Calculated properties

According to PBEsol, BeFeNi2 (space group P4/mmm) has a D(E) averaged from about 0.2 eV below to about 0.2 eV above EF of 0.533 states/eV per atom, a spin polarisation in the vicinity of the Fermi level of -22.97 % and a maximum spin magnetic moment on a single atom of 2.607 Bohr magnetons.

At the LDA level, Li2 Pd1 Pt1 Zn4 (space group R3̄m, #166) (uniaxial strain ε = -3% along [112̄0]) shows a volume per atom of 13.1 Å³ per atom.

According to PBE, C4 Hf7 Nb1 (space group R3m, #160) has a density ρ of 11.78 g cm⁻³, a mean nearest-neighbour distance of 2.235 Å, an a-axis lattice constant of 6.515 Å, a lattice parameter c of 16.00 Å and a Hf-site bond length averaged over the 3 nearest neighbours of 2.271 Å.

According to PBE, ZnLa2P2Te (space group P-6m2) has a volume per atom of 33.6 Å³ per atom.

At the rVV10 level, Mo4 Se3 Te5 (space group Pm, #6) (uniaxial strain ε = +3% along [010]) shows a maximum first-shell bond length around tellurium of 2.841 Å and an average strain perpendicular to the loading direction of -1.253 %.

At the PBEsol level, Fe1 Mn1 Ni1 (space group P3m1, #156) (uniaxial strain ε = -2.25% along [0001]) shows a volume per atom of 10.0 Å³ per atom.

Experimentally, Ga1 Li1 S2 (Pna21) has a band gap of 4.15 eV. At the HSE03 level, Ga1 Li1 S2 (space group P3m1, #156) shows a calculated Eg (direct) of 1.492 eV.

At the PBEsol level, Ni6 Sb1 Te2 (space group I4mm, #107) (applied [001]–[100] shear of +3.38%) shows a mean nearest-neighbour distance of 2.506 Å, a shortest Te–neighbor distance in the first coordination shell of 2.451 Å and a maximum first-shell bond length around tellurium of 2.673 Å.

At the r2SCAN+rVV10 level, Cs1 Li1 N2 Sn1 (space group P4̄m2, #115) (remark: doubtful) shows a hole effective mass (harmonic mean over directions) of 1.579 m_e.

At the PBEsol level, AuInSn2 (space group P4mm) (+1% biaxial strain in the (001) plane) shows a volume per atom of 23.3 Å³ per atom.

According to PBE, Al2 La1 O6 Y1 (space group I4̄2m, #121) ((001) biaxial strain, ε = -3%) has an a-axis lattice constant of 5.158 Å, a lattice parameter c of 7.788 Å, a density ρ of 6.056 g cm⁻³, a mean nearest-neighbour distance of 1.994 Å, a shortest Y–neighbor distance in the first coordination shell of 2.344 Å and a maximum first-shell bond length around yttrium of 2.344 Å.

At the PBEsol level, a 2D sheet of La1 Tb1 Te6 (-0.8% equibiaxial in-plane strain) shows a D(E) averaged from about 0.2 eV below to about 0.2 eV above EF of 0.916 states/eV per atom, a spin polarisation in the vicinity of the Fermi level of -75.56 %, a maximum spin magnetic moment on a single atom of 5.872 Bohr magnetons, a strain-induced change in total energy of 1.727 meV/atom and an average in-plane stress (tensile positive) of -1.642 N/m.

According to LDA, Ge1 S4 Sb2 (space group R3̄m, #166) ((0001) biaxial strain, ε = +1%) (remark: doubtful: it relaxed to a cell whose proportions differ from the given one's by over 8%) has a calculated E_gap of 0.00 eV.

At the PBE+D3 level, Ge1 N4 Si1 Zn2 (space group Pc, #7) (under biaxial strain of +2.25% in the (001) plane, other dimensions fixed) shows an average electron effective mass of 0.24 m_e.

According to LDA, rock salt PbSe (space group Fm3̄m, #225) (uniaxial strain ε = -0.8% along [110]) has a strain-induced change in total energy of 0.136 meV/atom and a σ (uniaxial, tension positive) of -0.323 GPa.

According to PBE, Cr1 Nd2 O6 V1 (space group P4/mmm, #123) (under 4 GPa pressure) has a volume per atom of 11.3 Å³ per atom.

At the RPBE level, Co1 Pt3 Si8 (space group Pmmm, #47) shows a D(E) averaged from about 0.4 eV below to about 0.4 eV above EF of 0.183 states/eV per atom.

Measurements on SrRuO3 (orthorhombic) find a saturation moment per atom of 0.28 μB (low temperature). According to WC, cubic SrRuO₃ has a magnetization M of 0.28 Bohr magnetons per atom.

At the PET-OMat-S (machine-learned potential) level, Cl6 In1 Li1 Tl2 (space group P3̄m1, #164) ([0001] axis strained by +2%, remaining dimensions unchanged) shows a strain-induced change in total energy of 1.032 meV/atom and a σ (uniaxial, tension positive) of 0.571 GPa.

At the PBE level, Al1 Nb6 P1 (space group Pm3̄, #200) shows a D(E) averaged from about 0.2 eV below to about 0.2 eV above EF of 1.099 states/eV per atom.

According to PBEsol, Hf1 O4 Si1 (space group I4₁/amd, #141) (applied [100]–[001] shear of +2.25%) has a calculated Eg (direct) of 5.491 eV.

In the lab, Nb2 O5 (α) shows an electron mass of 4 m_e (oxygen-deficient, n-type, Seebeck effect). According to PBEsol, Nb2 O5 (space group Pmm2, #25) has an average electron effective mass of 0.56 m_e.

At the EAM (force field) level, Co1 Mo2 (space group Fm3̄m, #225) (remark: without LO-TO splitting) shows a maximum zone-center phonon frequency (no LO-TO splitting) of 239 1/cm.

According to SevenNet-0+D3(BJ) (machine-learned potential), bulk Janus 3R-MoSSe ((0001) biaxial strain, ε = -2%) has a strain-induced change in total energy of 10.90 meV/atom and a mean in-plane stress (negative in compression) of -4.892 GPa.